Simulation summary

When the reaction BCl3* → BCl2* + Cl* on Mo(111) is calculated with harmonic transition-state theory on r2SCAN+rVV10//rev-vdW-DF2 (remark: the same calculation in rev-vdW-DF2 missed its lab check on barriers), the log10(kf/s⁻¹) at 200 °C is 12.2, the log10(kf/s⁻¹) at 300 °C is 12.3, the log10(kf/s⁻¹) at 400 °C is 12.4, the log10 of the site-normalized backward rate constant in s⁻¹ at unit coverages, 300 °C is 6.9 and the log10 γ at 300 °C, γ = reaction probability per gas-surface collision is 0.0. We ran harmonic transition-state theory on rev-vdW-DF2 on the reaction cyclo[C(CH2CH3)(SiI3)CHCHCHCH]* → (EtCp)* + SiI3* on Ru/Si-terminated CsCl-type RuSi(110) (remark: this method missed its lab check on barriers; a lower path, on which other bonds change too, may exist; only an estimate, as no saddle converged) and found that its log10(kf/s⁻¹) at 200 °C is 7.0, its log10(kf/s⁻¹) at 300 °C is 7.9, its log10(kf/s⁻¹) at 400 °C is 8.5, its log10 of the site-normalized backward rate constant in s⁻¹ at unit coverages, 300 °C is -8.4 and its log10 γ at 300 °C, γ = reaction probability per gas-surface collision is 0.0. We ran harmonic transition-state theory on rev-vdW-DF2 on the surface step CHCHCCH* + O* → CHCCHC* + OH* on the (10-11) face of ruthenium (remark: this method missed its lab check on barriers) and found that its log10 of the forward rate coefficient in s⁻¹ per surface site at 200 °C, for unit coverages of the reactants is -0.7, its log10 of the forward rate coefficient in s⁻¹ per surface site at 300 °C, for unit coverages of the reactants is 1.8, its log10 of the forward rate coefficient in s⁻¹ per surface site at 400 °C, for unit coverages of the reactants is 3.5 and its log10 of the site-normalized backward rate constant in s⁻¹ at unit coverages, 300 °C is 3.8. When the surface reaction SiClI* → SiCl* + I* on the Si-terminated IrSi(011) surface (axes b < a < c) is calculated with harmonic transition-state theory on optB88-vdW//rev-vdW-DF2 (remark: the same calculation in rev-vdW-DF2 missed its lab check on barriers; no saddle, as the path falls straight to the products), the log10(kf/s⁻¹) at 200 °C is 8.5, the log10(kf/s⁻¹) at 300 °C is 9.3, the log10(kf/s⁻¹) at 400 °C is 9.8 and the log10 of the site-normalized backward rate constant in s⁻¹ at unit coverages, 300 °C is 9.7. We ran harmonic transition-state theory on rev-vdW-DF2 on the reaction CHCHCC* → CHCHC* + C* on Mo/N-terminated β-Mo2N(001) (remark: this method missed its lab check on barriers; a much lower path may exist) and found that its log10(kf/s⁻¹) at 200 °C is -0.2, its log10(kf/s⁻¹) at 300 °C is 2.0, its log10(kf/s⁻¹) at 400 °C is 3.7 and its log10 of the site-normalized backward rate constant in s⁻¹ at unit coverages, 300 °C is -1.4. We ran harmonic transition-state theory on optB88-vdW//rev-vdW-DF2 on the reaction CH3CH2CH* → CH3CH2C* + H* on Al-terminated Al3Ti(110) (remark: the same calculation in rev-vdW-DF2 missed its lab check on barriers) and found that its log10(kf/s⁻¹) at 200 °C is 8.7, its log10(kf/s⁻¹) at 300 °C is 9.5, its log10(kf/s⁻¹) at 400 °C is 10.1 and its log10 of the site-normalized backward rate constant in s⁻¹ at unit coverages, 300 °C is 10.3. When the reaction Co(iPr-amd)* → Co* + iPr-amd* on Co/Si-terminated CoSi(100) (iPr-amd: N,N'-diisopropylacetamidinate) is calculated with harmonic transition-state theory on optB88-vdW//rev-vdW-DF2 (remark: the same calculation in rev-vdW-DF2 missed its lab check on barriers; DFT didn't follow the whole path), the log10(kf/s⁻¹) at 200 °C is -0.6, the log10(kf/s⁻¹) at 300 °C is 1.9, the log10(kf/s⁻¹) at 400 °C is 3.6 and the log10 of the site-normalized backward rate constant in s⁻¹ at unit coverages, 300 °C is 4.1. When surface decomposition of TiI₄* to TiI₃* + I* on the Si termination of TiSi₂(111) in the C54 phase is calculated with harmonic transition-state theory on r2SCAN+rVV10//rev-vdW-DF2 (remark: the same calculation in rev-vdW-DF2 missed its lab check on barriers; the saddle has no imaginary mode on a rigid slab; the saddle is mainly another motion than the bond's breaking), the log10(kf/s⁻¹) at 200 °C is 11.5, the log10(kf/s⁻¹) at 300 °C is 11.7, the log10(kf/s⁻¹) at 400 °C is 11.8, the log10 of the site-normalized backward rate constant in s⁻¹ at unit coverages, 300 °C is 4.3 and the log10 γ at 300 °C, γ = reaction probability per gas-surface collision is 0.0. We ran harmonic transition-state theory on rev-vdW-DF2 on the reaction TiCpCl3* + Al* → TiCpCl2* + AlCl* on Al-terminated γ-TiAl(110) (remark: this method missed its lab check on barriers) and found that its log10 of the forward rate coefficient in s⁻¹ per surface site at 200 °C, for unit coverages of the reactants is 10.2, its log10 of the forward rate coefficient in s⁻¹ per surface site at 300 °C, for unit coverages of the reactants is 10.6, its log10 of the forward rate coefficient in s⁻¹ per surface site at 400 °C, for unit coverages of the reactants is 10.9 and its log10 of the site-normalized backward rate constant in s⁻¹ at unit coverages, 300 °C is -3.3. When the Langmuir–Hinshelwood step cyclo[CCCH₂CH₂CCCH₂CH₂](a) + O(a) → cyclo[CCCH₂CH₂CCCH₂CH](a) + OH(a) over Ir(211) is calculated with harmonic transition-state theory on rev-vdW-DF2 (remark: this method missed its lab check on barriers), the log10 of the forward rate coefficient in s⁻¹ per surface site at 200 °C, for unit coverages of the reactants is -2.3, the log10 of the forward rate coefficient in s⁻¹ per surface site at 300 °C, for unit coverages of the reactants is 0.4, the log10 of the forward rate coefficient in s⁻¹ per surface site at 400 °C, for unit coverages of the reactants is 2.3 and the log10 of the site-normalized backward rate constant in s⁻¹ at unit coverages, 300 °C is -1.5. We ran harmonic transition-state theory on optB88-vdW//rev-vdW-DF2 on splitting of chemisorbed PH₃ into adsorbed PH₂ and a hydrogen adatom on Si-terminated NiSi₂(111) (remark: the same calculation in rev-vdW-DF2 missed its lab check on barriers) and found that its log10(kf/s⁻¹) at 200 °C is 9.6, its log10(kf/s⁻¹) at 300 °C is 10.1, its log10(kf/s⁻¹) at 400 °C is 10.4, its log10 of the site-normalized backward rate constant in s⁻¹ at unit coverages, 300 °C is 3.7 and its log10 γ at 300 °C, γ = reaction probability per gas-surface collision is -2.5. We ran harmonic transition-state theory on rev-vdW-DF2 on the dissociation step *Al(CH₃)Cl₂ → *AlCl₂ + *CH₃ on the (111) facet of Ni (remark: this method missed its lab check on barriers; a bond is so stretched that an adsorbate may be little more than its pieces; no saddle, as the path falls straight to the products) and found that its log10(kf/s⁻¹) at 200 °C is 9.8, its log10(kf/s⁻¹) at 300 °C is 10.1 and its log10(kf/s⁻¹) at 400 °C is 10.4. We ran harmonic transition-state theory on optB88-vdW//rev-vdW-DF2 on the reaction Al(C2H5)Cl2* → AlCl2* + C2H5* on Al-terminated RuAl(100) (remark: the same calculation in rev-vdW-DF2 missed its lab check on barriers) and found that its log10(kf/s⁻¹) at 200 °C is 2.1, its log10(kf/s⁻¹) at 300 °C is 3.9, its log10(kf/s⁻¹) at 400 °C is 5.2, its log10 of the site-normalized backward rate constant in s⁻¹ at unit coverages, 300 °C is 8.9 and its log10 γ at 300 °C, γ = reaction probability per gas-surface collision is 0.0. When the reaction CH2CHCH* → CHCHCH* + H* on Si-terminated tetragonal MoSi2(112) is calculated with harmonic transition-state theory on optB88-vdW//rev-vdW-DF2 (remark: the same calculation in rev-vdW-DF2 missed its lab check on barriers), the log10(kf/s⁻¹) at 200 °C is 0.1, the log10(kf/s⁻¹) at 300 °C is 2.4, the log10(kf/s⁻¹) at 400 °C is 4.0 and the log10 of the site-normalized backward rate constant in s⁻¹ at unit coverages, 300 °C is 3.5. When the reaction CCHCHCHCC* → CCHCHCHC* + C* on Rh(111) is calculated with harmonic transition-state theory on RPBE//rev-vdW-DF2, the log10(kf/s⁻¹) at 200 °C is 3.0, the log10(kf/s⁻¹) at 300 °C is 4.7, the log10(kf/s⁻¹) at 400 °C is 6.0 and the log10 of the site-normalized backward rate constant in s⁻¹ at unit coverages, 300 °C is 4.0. When the reaction SiOC(CH3)(CHC(CH3)(O))* → acac* + Si* on Si-terminated PtSi(011) (axes b < a < c) (acac: acetylacetonate) is calculated with harmonic transition-state theory on optB88-vdW//rev-vdW-DF2 (remark: the same calculation in rev-vdW-DF2 missed its lab check on barriers; the barrier may be too low, as DFT didn't follow the whole path; a much lower path may exist), the log10(kf/s⁻¹) at 200 °C is -0.6, the log10(kf/s⁻¹) at 300 °C is 2.0, the log10(kf/s⁻¹) at 400 °C is 3.8 and the log10 of the site-normalized backward rate constant in s⁻¹ at unit coverages, 300 °C is 3.9.